Computed values

| Compound | Space group | Functional | Result |
|---|---|---|---|
| LaPt2Sn2 | No. 11 | r2SCAN | σ_abs/V for a small spherical nanoparticle in water at λ = 400–700 nm 21 μm²/μm³; σ_abs/V for a small spherical nanoparticle in water at λ = 700–1350 nm 6.3 μm²/μm³ |
| Rh5CuAl6 | Immm | r2SCAN | mean atomic volume 13 Å3/atom |
| Ca2PtAs2 | No. 12 | r2SCAN | average Bader volume per Ca atom 14.0 Å³; average Bader volume per Pt atom 28.0 Å³; average Bader volume per As atom 28.2 Å³ |
| Ti2FeRh5B2 | P4/mbm | r2SCAN | principal EFG component Vzz at the Ti site 2.64 ×10²¹ V/m²; (Vxx − Vyy)/Vzz at the Ti site 0.72; size of the Ti NMR quadrupolar coupling CQ 15.8 MHz; max. NQR freq. (Ti) 3.19 MHz; principal EFG component Vzz at the Fe site 4.53 ×10²¹ V/m²; (Vxx − Vyy)/Vzz at the Fe site 0.00 |